DFT results

At the r2SCAN level, Al₃Mn₄Hf₂C₃ (#15) shows a resistivity–mean free path product along the worst axis of 34.7 ×10⁻¹⁶ Ω m² and a charge-current spin polarization P_j of 2 %.

According to r2SCAN, IrLaC (#131) has a resistivity–mean free path product along the worst axis of 37.0 ×10⁻¹⁶ Ω m².

At the r2SCAN level, GaRu₃Y₃ (#63) shows a resistivity–mean free path product along the worst axis of 29.4 ×10⁻¹⁶ Ω m².

At the r2SCAN level, Ga₂VTi₃C₂ (#156) shows a resistivity–mean free path product along the worst axis of 35.2 ×10⁻¹⁶ Ω m².

At the r2SCAN level, Zn₄Zr₅Hf (#123) shows a resistivity–mean free path product along the worst axis of 88.4 ×10⁻¹⁶ Ω m².

According to r2SCAN, Nb4Au2CN (P-3m1) has a resistivity–mean free path product along the worst axis of 19.1 ×10⁻¹⁶ Ω m².

At the r2SCAN level, ZnRh₃La₂Ge₄ (#115) shows a resistivity–mean free path product along the worst axis of 35.2 ×10⁻¹⁶ Ω m².

According to r2SCAN, Ru₆Mn₅Ge (#65) has a resistivity–mean free path product along the worst axis of 19.8 ×10⁻¹⁶ Ω m² and a charge-current spin polarization P_j of 50 %.